Simulation summary

orthorhombic InAlPAs [No. 31]; PBEsol (remark: without LO-TO splitting); ω_max(Γ) 409 cm-1